Computed values

Formula; System; Theory; Remark; Harmonic frequency ω [cm⁻¹]
otherwise H-saturated Ge(110) surface; "band of the antisymmetric Ge-B stretch of BH2 bonded to two Ge (mixed with the motion of the slab's own bonds; one mode per cell) at the reacting site after the step B2H6(g) → BH3* + BH3(g) (at two bonded surface atoms (bare Ge and bare Ge)), 1.4 nm² supercell"; rev-vdW-DF2; the product may have lower forms; 266